First-principles data

When monoclinic Sn$_{3}$Si$_{2}$GeO$_{12}$ (P2) (at p = 10 GPa) is calculated with HSE06@PBE, the theoretical energy band gap is 3.69 eV.
We ran HSE06 hybrid DFT on a free-standing 2D crystal of GeBiSbTe4 (uniaxial strain of -2% in the sheet plane, transverse to the shortest primitive vector) and found that its theoretical energy band gap is 0.56 eV.
We ran DFT (PBEsol) on TiCo2Al2 (I4mm) (-1% uniaxial strain along [100]) and found that its theoretical energy band gap is 0.00 eV.
When monoclinic LaAgSTe (P2$_{1}$/c) (biaxial ε$_{∥}$ = -1.6%, (010) plane) is calculated with LAK, the theoretical energy band gap is 1.09 eV.
We ran DFT (PBEsol) on rhombohedral La$_{2}$NiZnO$_{6}$ (R$\bar{3}$) (ε_[0001] = -1.5%, uniaxial) and found that its theoretical energy band gap is 0.99 eV.
When hexagonal SiGe (P$\bar{6}$m2) (biaxial ε$_{∥}$ = -1.5%, (10$\bar{1}$0) plane) is calculated with HSE06 hybrid DFT, the theoretical energy band gap is 0.83 eV. As measured, Si0.5Ge0.5 (alloy, amorphous) has an optical gap of 1.43 eV (film, hydrogenated a-Si,Ge:H, about 50 at.% Ge, magnetron sputtered, Tauc plot).
When trigonal Sn$_{2}$CGe (P3m1) is calculated with PBEsol+D3, the theoretical energy band gap is 0.00 eV.
We ran DFT (PBE) on tetragonal Y$_{2}$PtZn (P4/mmm) and found that its theoretical energy band gap is 0.00 eV.